Computed values

Q: What does r²SCAN molecular dynamics give for one impact of a neutral 50 eV Ar atom on uncovered TiN(100) substrate (perpendicular impact 0.1 Å from the topmost atom (N), trajectory 0.10 Å from N at the top and 0.10 Å from Ti at −2.2 Å relative to the top, substrate T = 0 K, depth referenced to the highest host atom, negative values above it) (remark: one trajectory, not a mean)?
A: The Ek(slab) after 26.3 fs is 9.44 eV, the Ek(slab) after 48.5 fs is 17.19 eV, the Ek(slab) after 112.3 fs is 18.26 eV, the Ek(slab) after 143.1 fs is 15.84 eV, the Ek(slab) after 167.1 fs is 17.73 eV and the Ek(slab) after 191.2 fs is 13.43 eV.

Task: estimate the r²SCAN molecular dynamics result for one impact of a neutral 50 eV Ar atom on amorphous SiO2 with 2.1 OSiMe3/nm² and 2.1 OH/nm² (perpendicular incidence, aimed 0.1 Å off the highest Si atom, path 1.55 Å from H (1.8 Å above the top) and 1.67 Å from H (1.9 Å above the top), substrate at 0 K, depths from the host's highest atom, positive downward, negative above) (remark: the total energy wasn't well conserved; one trajectory, not a mean; a learned potential made the glass).
Answer: Ek(slab) after 0.8 fs 0.00 eV, Ek(slab) after 5 fs 0.00 eV, Ek(slab) after 9.2 fs 0.03 eV, Ek(slab) after 13.4 fs 0.45 eV, Ek(slab) after 17.8 fs 1.95 eV and Ek(slab) after 23.5 fs 14.35 eV

Q: What does r²SCAN molecular dynamics give for one impact of a neutral 25 eV Kr atom on HfO2(-111) (monoclinic, clean surface) (incidence along the surface normal, impact parameter 0.80 Å with respect to O at 1.2 Å depth and 1.59 Å with respect to Hf at 1.2 Å depth, surface temperature 0 K, depth counted downward from the top host atom) (remark: one trajectory, not a mean)?
A: The Ek(slab) after 48.9 fs is 6.62 eV, the Ek(slab) after 69.3 fs is 7.64 eV, the Ek(slab) after 138.4 fs is 6.30 eV, the Ek(slab) after 186.4 fs is 8.02 eV, the Ek(slab) after 234.4 fs is 8.79 eV and the Ek(slab) after 280.3 fs is 8.89 eV.

Task: estimate the r²SCAN molecular dynamics result for one impact of a neutral 35 eV Ar atom on bare MgO(100) (incident along the normal, aimed at a point 0.1 Å from the middle of the widest gap between the top atoms, on a line that passes 1.40 Å from O at the top and 1.45 Å from Mg at the top, slab at 0 K, depths below the host's highest atom, negative above it) (remark: the total energy wasn't well conserved; one trajectory, not a mean).
Answer: Ek(slab) after 250.9 fs 10.00 eV and Ek(slab) after 334.2 fs 9.39 eV

Q: What does r²SCAN molecular dynamics give for one impact of a neutral 15 eV Ar atom on rearranged a-Si3N4 + F + NH system (along the normal, straight-in line passing 1.77 Å from H (z = +0.7 Å) and 1.30 Å from N (z = 0), z from the top, slab at 0 K, depth convention positive below the host's highest atom) (remark: one trajectory, not a mean; a learned potential made the glass)?
A: The Ek(slab) after 55.3 fs is 5.43 eV, the Ek(slab) after 76.3 fs is 5.76 eV, the Ek(slab) after 118.3 fs is 5.22 eV, the Ek(slab) after 137.8 fs is 4.66 eV, the Ek(slab) after 157.3 fs is 4.39 eV and the Ek(slab) after 196.3 fs is 4.31 eV.

Task: estimate the r²SCAN molecular dynamics result for one impact of a neutral 5 eV Cl atom on isolated graphene monolayer (incident along the normal, aimed at a point 0.1 Å from the highest C atom, on a line that passes 0.10 Å from C at the top and 1.36 Å from C at the top, slab at 0 K, depths below the host's highest atom, negative above it) (remark: one trajectory, not a mean).
Answer: Ek(slab) after 1.3 fs 0.00 eV, Ek(slab) after 12.2 fs 0.00 eV, Ek(slab) after 23.1 fs 0.06 eV, Ek(slab) after 36.7 fs 0.86 eV, Ek(slab) after 38.6 fs 1.51 eV and Ek(slab) after 78.2 fs 2.78 eV

Q: What does r²SCAN molecular dynamics give for one impact of a neutral 50 eV Ar atom on Si(111), with one H on each top Si atom, after 5.2 exchanges per nm² of H for Cl (incident along the normal, on a line that passes 1.16 Å from Cl 2.0 Å above the top and 1.16 Å from Si 0.1 Å below the top, slab at 0 K, depths below the host's highest atom, negative above it) (remark: one trajectory, not a mean)?
A: The Ek(slab) after 0.8 fs is 0.00 eV, the Ek(slab) after 5 fs is 0.00 eV, the Ek(slab) after 9.2 fs is 0.00 eV, the Ek(slab) after 13.5 fs is 0.18 eV, the Ek(slab) after 18.1 fs is 2.54 eV and the Ek(slab) after 19.1 fs is 3.77 eV.

Task: estimate the r²SCAN molecular dynamics result for one impact of a neutral 5 eV Cl atom on pristine ruthenium (0001) surface (0° off-normal, 0 K slab, initial line of flight 0.77 Å from Ru in the top layer and 1.30 Å from Ru at z = 2.0 Å, depth z positive into the slab from the outermost host atom) (remark: the total energy wasn't well conserved; one trajectory, not a mean).
Answer: Ek(slab) after 61 fs 1.45 eV, Ek(slab) after 73.5 fs 1.52 eV, Ek(slab) after 131.1 fs 2.11 eV, Ek(slab) after 190.3 fs 1.92 eV, Ek(slab) after 238.2 fs 3.40 eV and Ek(slab) after 369 fs 2.35 eV

Q: What does r²SCAN molecular dynamics give for one impact of a neutral 50 eV Ar atom on clean Si0.5Ge0.5(100)-p(2×2) surface with buckled dimers (incidence along the surface normal, impact parameter 0.68 Å with respect to Ge at 4.4 Å depth and 1.25 Å with respect to Si at 5.8 Å depth, surface temperature 0 K, depth counted downward from the top host atom) (remark: one trajectory, not a mean)?
A: The Ek(slab) after 26.4 fs is 0.42 eV, the Ek(slab) after 31 fs is 0.74 eV, the Ek(slab) after 38.5 fs is 10.54 eV, the Ek(slab) after 75.8 fs is 31.50 eV, the Ek(slab) after 206.8 fs is 6.83 eV and the Ek(slab) after 332.8 fs is 4.85 eV.

Q: What does r²SCAN molecular dynamics give for one impact of a neutral 25 eV Ar atom on initially bare Cu(111), after adding 9.1 Cl per nm² (incident along the normal, aimed at a point 0.1 Å from the highest Cu atom, on a line that passes 1.83 Å from Cl 1.6 Å above the top and 1.97 Å from Cl 1.6 Å above the top, slab at 0 K, depths below the host's highest atom, negative above it) (remark: one trajectory, not a mean)?
A: The Ek(slab) after 81.1 fs is 16.87 eV, the Ek(slab) after 114.7 fs is 12.97 eV, the Ek(slab) after 145.1 fs is 9.51 eV, the Ek(slab) after 176.4 fs is 7.83 eV, the Ek(slab) after 207.6 fs is 12.29 eV and the Ek(slab) after 247.8 fs is 9.22 eV.

Task: estimate the r²SCAN molecular dynamics result for one impact of a neutral 25 eV Xe atom on pristine tungsten (110) surface (0° off-normal, 0 K slab, initial line of flight 0.87 Å from W in the top layer and 0.84 Å from W at z = 2.1 Å, depth z positive into the slab from the outermost host atom) (remark: one trajectory, not a mean).
Answer: Ek(slab) after 60.8 fs 9.03 eV, Ek(slab) after 89 fs 9.29 eV, Ek(slab) after 137.9 fs 7.76 eV, Ek(slab) after 161.4 fs 5.19 eV, Ek(slab) after 184.9 fs 4.26 eV and Ek(slab) after 231.8 fs 6.23 eV

Task: estimate the r²SCAN molecular dynamics result for one impact of a neutral 25 eV Ar atom on AlN(0001) with three of every four top Al atoms bonded to NH2 and the fourth to NH3 (incidence angle 0° from the normal, closest approach of the incident line 0.88 Å to H 0.5 Å up and 0.77 Å to H 0.3 Å up from the top, substrate temperature 0 K, depths taken below the uppermost host atom, with negative values above it) (remark: the total energy wasn't well conserved; one trajectory, not a mean).
Answer: Ek(slab) after 276.6 fs 6.37 eV

Task: estimate the r²SCAN molecular dynamics result for one impact of a neutral 50 eV Ar atom on Mo(110)-(2×1)-O, 0.5 ML O in threefold hollow sites (off-normal angle 75°, line of incidence missing O at 1.1 Å above the top by 1.77 Å and O at 1.1 Å above the top by 0.94 Å, substrate at 0 K, z measured downward from the highest host atom, z < 0 above) (remark: one trajectory, not a mean).
Answer: Ek(slab) after 25.9 fs 0.00 eV, Ek(slab) after 30.1 fs 0.00 eV, Ek(slab) after 60 fs 0.97 eV, Ek(slab) after 71.3 fs 2.69 eV, Ek(slab) after 86.7 fs 2.67 eV and Ek(slab) after 122.5 fs 2.11 eV